Calculated properties

cubic rhodium monosilicide (P2₁3, no. 198), gap: HSE06, wavelength: 365, period: 100, width: 30, height: 150 | PBEsol, with independent particles | film's refractive index n at 365 nm: 3.12 | film's extinction coefficient k at 365 nm: 2.06
Co₂Ge₂Th (I4/mmm, no. 139), gap: HSE06, wavelength: 365, period: 100, width: 30, height: 225 | r2SCAN, with independent particles | film's refractive index n at 365 nm: 3.04 | film's extinction coefficient k at 365 nm: 2.12